{"compound": "HfCrN2", "space_group": "P4/mmm", "method": "SevenNet-l3i5 (machine-learned potential)", "elastic constant C44 [GPa]": 46.69, "isotropic Poisson ratio (VRH)": 0.360, "polycrystalline longitudinal sound velocity [km s⁻¹]": 5.784, "isotropic aggregate V_S [km s⁻¹]": 2.702, "Debye temperature from elastic constants [K]": 412.5}
{"compound": "TaRuCo2", "space_group": "P4/mmm", "method": "MACE-MPA-0 (machine-learned potential)", "G_H [GPa]": 111.1, "E_VRH [GPa]": 290.4, "elastic constant C11 [GPa]": 374.8, "elastic constant C12 [GPa]": 234.7, "elastic constant C13 [GPa]": 192.2, "elastic constant C33 [GPa]": 301.4}
{"compound": "HfMoCN", "space_group": "P3m1", "system": "+6.75% shear strain between [11-20] and [0001]", "method": "optB88-vdW", "density of states N(E) averaged over approximately E_F ± 0.2 eV [states/eV per atom]": 0.379, "average electron speed at the Fermi level [10⁵ m/s]": 3.790}
{"compound": "ordered W0.5Mo0.5O3", "space_group": "P4mm", "system": "biaxially strained by +0.75% in the (001) plane", "method": "DFT-PBE", "calculated minimum direct band gap [eV]": 0.183}
{"compound": "TaNi3Cu3Ga", "space_group": "Pmmm", "system": "at a pressure of 4 GPa", "method": "optB88-vdW", "density of states N(E) averaged over approximately E_F ± 0.2 eV [states/eV per atom]": 0.982}
{"compound": "Ge3Bi2Se3Te3", "space_group": "C2/m", "method": "SevenNet-0 (machine-learned potential)", "E_f [eV per atom]": -0.18}
{"compound": "Cu6AuSn", "space_group": "P4/mmm", "method": "DFT-r2SCAN", "atomic volume [A^3/atom]": 13.5}
{"compound": "Na2ZnSiO4", "space_group": "C222_1", "method": "HSE06@PBE", "calculated bandgap [eV]": 5.03}
{"compound": "WNbCN", "space_group": "Pm", "method": "DFT-PBEsol", "E_f [eV per atom]": -0.43}
{"compound": "ordered Sn0.125Si0.375Ge0.5", "space_group": "Amm2", "method": "DFT-r2SCAN", "atomic volume [A^3/atom]": 23.0}
{"compound": "Pb2HfTiO6", "space_group": "Amm2", "method": "SevenNet-0 (machine-learned potential)", "atomic volume [A^3/atom]": 13.9}
{"compound": "MnCo", "space_group": "Pm-3m", "system": "+3% biaxial strain in the (111) plane", "method": "DFT (LDA)", "atomic volume [A^3/atom]": 11.2}
{"compound": "AuAlPI", "space_group": "R3m", "method": "DFT-r2SCAN", "calculated bandgap [eV]": 0.00}
{"compound": "In3GaSbAs3", "space_group": "Pmm2", "method": "PET-OMAD-S (machine-learned potential)", "atomic volume [A^3/atom]": 28.3}
{"compound": "monoclinic InSe", "space_group": "C2/m", "system": "at a pressure of 1.5 GPa", "method": "PBEsol+D3", "remark": "doubtful", "atomic volume [A^3/atom]": 23.6}
{"compound": "InGa2Al2As5", "space_group": "Cm", "system": "+1% uniaxial strain along [010]", "method": "DFT-PBEsol", "electron effective mass m* [mₑ]": 0.04}